- Br2 Ca1 Hg1 in R-3m: LDA (remark: doubtful: it relaxed to a cell whose proportions differ from the given one's by over 8%; without LO-TO splitting) highest zone-center phonon 262 cm⁻¹
- C2 O1 Zr4 in C2/m: GGA-PBEsol (remark: without LO-TO splitting) highest zone-center phonon 606 cm⁻¹
- Al4 Nb1 Ni2 Ru3 in Amm2: SevenNet-0 (machine-learned potential) (remark: without LO-TO splitting) highest zone-center phonon 322 cm⁻¹
- Ca1 Ga2 Ru1 in R-3m: GGA-PBEsol (remark: without LO-TO splitting) highest zone-center phonon 228 cm⁻¹
- Cl6 In1 Rb1 Sn1 in P312: PET-OMAD-S (machine-learned potential) (remark: without LO-TO splitting) highest zone-center phonon 254 cm⁻¹
- Au1 C2 Nb4 Si1 in P-6m2: GGA-PBEsol (remark: without LO-TO splitting) highest zone-center phonon 640 cm⁻¹
- Al4 Rh1 Ru3 in I4/mmm: PET-OMAD-S (machine-learned potential) (remark: without LO-TO splitting) highest zone-center phonon 362 cm⁻¹
- Co1 F6 Rh1 in R-3: GGA-PBEsol (remark: without LO-TO splitting) highest zone-center phonon 545 cm⁻¹
- Al2 Ga1 In2 Sb5 in I-4m2: PET-OMAD-S+D3(BJ) (machine-learned potential) (remark: without LO-TO splitting) highest zone-center phonon 327 cm⁻¹
- Cu2 K1 Na1 Te2 in P-3m1: MACE-MPA-0 (machine-learned potential) (remark: without LO-TO splitting) highest zone-center phonon 177 cm⁻¹
- Al1 C1 Ta2 in R3m: SevenNet-l3i5 (machine-learned potential) (remark: without LO-TO splitting) highest zone-center phonon 620 cm⁻¹
- Co4 Ni1 in Immm: GGA-PBEsol (remark: without LO-TO splitting) highest zone-center phonon 259 cm⁻¹
- Bi1 In1 Sn1 in I4mm: GGA-PBEsol (remark: without LO-TO splitting) highest zone-center phonon 100 cm⁻¹
- Al2 Rh3 W1 in P4/mmm: GGA-PBEsol (remark: without LO-TO splitting) highest zone-center phonon 386 cm⁻¹
- PtPdNi2 in R-3m: GGA-PBEsol (remark: without LO-TO splitting) highest zone-center phonon 288 cm⁻¹
- Ca3Mg4 in I4/mmm: GGA-PBEsol (remark: without LO-TO splitting) highest zone-center phonon 218 cm⁻¹
- Pd2Au6Al in C2/m: PET-OMat-S (machine-learned potential) (remark: without LO-TO splitting) highest zone-center phonon 314 cm⁻¹
- Cu2 Mg1 Se4 Sn1 in Pmn21: PET-OMat-S (machine-learned potential) (remark: without LO-TO splitting) highest zone-center phonon 278 cm⁻¹
- Ba3SiCl2 in Immm: PET-OMAD-S+D3(BJ) (machine-learned potential) (remark: without LO-TO splitting) highest zone-center phonon 207 cm⁻¹
- Ni6 Rh1 Zr2 in C2/m: GGA-PBEsol (remark: without LO-TO splitting) highest zone-center phonon 394 cm⁻¹
- Fe3 Ta1 V2 in P4/mmm: PET-OMat-S (machine-learned potential) (remark: without LO-TO splitting) highest zone-center phonon 317 cm⁻¹
- Ge4 Pd3 in R-3m: GGA-PBEsol (remark: without LO-TO splitting) highest zone-center phonon 235 cm⁻¹
- O6 Os2 Sr1 in P-31m: GGA-PBEsol (remark: without LO-TO splitting) highest zone-center phonon 654 cm⁻¹
- Se6 Sn2 V1 in R-3: rVV10 (remark: not the ground state; doubtful; without LO-TO splitting) highest zone-center phonon 207 cm⁻¹
- Sr5CaO6 in C2/m: GGA-PBEsol (remark: without LO-TO splitting) highest zone-center phonon 434 cm⁻¹
- Au1 Cl2 K1 in C2/m: r²SCAN (remark: without LO-TO splitting) highest zone-center phonon 335 cm⁻¹
- Ag7Cu in P4/mmm: GGA-PBEsol (remark: without LO-TO splitting) highest zone-center phonon 199 cm⁻¹
- Hf5 In1 Ru4 in P4/mmm: GGA-PBEsol (remark: without LO-TO splitting) highest zone-center phonon 213 cm⁻¹
- Ga1 Sr1 Zn1 in Imm2: PET-MAD-S 1.6 (machine-learned potential) (remark: without LO-TO splitting) highest zone-center phonon 169 cm⁻¹
- Al4 Cu3 in R3m: GGA-PBEsol (remark: without LO-TO splitting) highest zone-center phonon 313 cm⁻¹
- IrCo2Ni2Al5 in P4mm: PET-OMat-S (machine-learned potential) (remark: without LO-TO splitting) highest zone-center phonon 410 cm⁻¹
- Cd3 Pb1 Se2 Te2 in Amm2: GGA-PBEsol (remark: without LO-TO splitting) highest zone-center phonon 191 cm⁻¹